crystal & functional & remark & result \\
\hline
single W adatom at a close-packed step of Al(100) & r²SCAN+rVV10 & this method missed its lab check on barriers; the adatom is metastable, as it's lower once it enters or rearranges the surface; it may sink or react before it hops & diffusion barrier for hopping along the lower step edge 0.470 eV; hopping barrier for interlayer transport down the step, measured from the upper-edge site 2.121 eV; downhill exchange barrier at the step, from the upper edge 0.013 eV \\
a single Rh adatom at a B step (with a triangular microfacet) of Hf(0001) & RPBE & the same calculation in r2SCAN+rVV10 missed its lab check on barriers; the program warned about an electronic state & diffusion barrier for hopping along the lower step edge 0.115 eV; hopping barrier for interlayer transport down the step, measured from the upper-edge site 1.572 eV; downhill exchange barrier at the step, from the upper edge 0.709 eV \\
single Zr adatom at an A step (with a square microfacet) of Ti(0001) & DFT-PBEsol & the same calculation in r2SCAN+rVV10 missed its lab check on barriers; the program warned about an electronic state & diffusion barrier for hopping along the lower step edge 0.348 eV; hopping barrier for interlayer transport down the step, measured from the upper-edge site 1.578 eV; downhill exchange barrier at the step, from the upper edge 0.597 eV \\
one Cr adatom at the triangular-microfaceted B step of the Ru(0001) surface & DFT-PBEsol & the same calculation in r2SCAN+rVV10 missed its lab check on barriers; functionals disagree on its spin & diffusion barrier for hopping along the lower step edge 0.231 eV; hopping barrier for interlayer transport down the step, measured from the upper-edge site 0.600 eV \\
single Pt adatom at a close-packed step of Ta(110) & r²SCAN+rVV10 & this method missed its lab check on barriers; the slab's magnetism may be an artefact & diffusion barrier for hopping along the lower step edge 0.632 eV \\
one Al adatom at the triangular-microfaceted B step of the Zn(0001) surface & RPBE & the same calculation in r2SCAN+rVV10 missed its lab check on barriers; the adatom is metastable, as it's lower once it enters or rearranges the surface & diffusion barrier for hopping along the lower step edge 0.191 eV; hopping barrier for interlayer transport down the step, measured from the upper-edge site 0.493 eV; downhill exchange barrier at the step, from the upper edge 0.043 eV \\